| Formula | Case | Method | Remark | Desorption energy [eV] |
|---|---|---|---|---|
| otherwise clean 2×2-reconstructed InP(111)A | reaction Cl* → Cl(g) (desorption of a radical) at a surface In atom, an adjacent P free of adsorbates, cell area 1.80 nm² | r²SCAN+rVV10 | not checked against measurements | 2.72 |